Calculated properties

C5N4 (I-4) by r2SCAN → net spin moment 0.00 Bohr magnetons per atom
AsAuO₄ (C2/c, #15) by r2SCAN+U → heat of formation -0.91 eV atom⁻¹
BaCdFP (P4/nmm, #129), carriers: electrons, per-atom: 0.05 by PBEsol (remark: the doped crystal may be unstable) → superconducting critical temperature Tc with 0.05 extra electrons per atom 1.4 K, superconducting transition temperature from anisotropic theory with 0.05 added electrons per atom 1.6 K, electron-phonon coupling constant λ at a doping of 0.05 electrons per atom 0.52, logarithmic average phonon frequency ω_log at a doping of 0.05 electrons per atom 10.7 meV
Hf₂Pd (I4/mmm, #139) by r2SCAN → heat of formation -0.53 eV atom⁻¹
B2 RuSc (Pm-3m, #221) by r2SCAN → bulk modulus K 152 GPa
Cu₂GeS₂Te₂Zn (C2, #5) by r2SCAN → heat of formation -0.36 eV atom⁻¹
OTi₅ (C2/m, #12), spin-orbit: if heavy by r2SCAN with the coupling to phonons → electronic heat capacity coefficient calculated with r2SCAN, after any correction for spin-orbit interaction 12.01 mJ/(mol K²)
zinc-blende GeSi, (210) face by r2SCAN → ionization energy 4.83 eV
Sr2Sc2O5 (Cmce), (001) surface by r2SCAN → ionization energy 4.14 eV
Al₂Cu₂S₃Te (C2, #5) by r2SCAN → mean atomic volume 20.3 Å^3/atom
CaCo₂O₄ (Pnma, #62), temperature: 300 by Boltzmann equation in PET-MAD, on a structure that the potential relaxed and DFT didn't → off-diagonal fraction κOD/κL at 300 K (phonon Boltzmann transport, MLFF) 1.92 %, four-phonon scattering rate normalized to the total rate for heat-carrying phonons at 300 K (BTE with MLP force constants) 3.7 %, phonon mean free path at 50% cumulative lattice thermal conductivity at 300 K (BTE, machine-learning potential) 63.6 nm, lattice thermal conductivity κa at 300 K (Boltzmann transport, ML potential) 16.98 W/(m K), b-axis lattice thermal conductivity at 300 K (machine-learned interatomic potential, phonon BTE) 47.04 W/(m K), κL,c(300 K) from MLIP + phonon BTE 19.62 W/(m K)
KNb5Te8 (C2/m) by r2SCAN+rVV10 → second-highest principal plasma energy divided by the highest 0.62, solar-weighted absorptance of a planar surface 57 %, luminous transmittance in daylight (10 nm film) 36 %, plasmonic FOM (−Re ε/Im ε) at 633 nm 0.00, 633 nm reflectivity 41 %, difference in %R between polarizations (λ = 633 nm) 1 points
Au₃MnPd₄ (I4/mmm, #139) by r2SCAN → theoretical Eg 0.00 eV
chalcopyrite MgSb₂Sn by r2SCAN's bands fitted to HSE06's (with spin-orbit coupling) → energy gap Eg of the band structure used, at the HSE06+SOC level 0.85 eV
Sn2P2Se6 (P21/c), temperature: 600, bands: hse06, carriers: electrons, doping: 19 by AMSET without the carriers' screening of phonons (r2SCAN's bands fitted to HSE06's, with spin-orbit coupling) → μe (AMSET, 600 K) 11 cm²/Vs, μe (AMSET, 600 K, second-best axis) 5 cm²/Vs, relative contribution of polar optical phonons to electron scattering in the pure crystal at 600 K 98 %, electron POP scattering rate at 600 K (undoped crystal) 284.1 per ps, electron mobility at n = 10¹⁹ cm⁻³ and 600 K (AMSET) 11 cm²/Vs, n-type electrical conductivity from AMSET at a carrier density of 10¹⁹ cm⁻³ and T = 600 K 18 S/cm
Cu₂GeSeTe₃Zn (Cm, #8) by r2SCAN+rVV10 → theoretical Eg 0.00 eV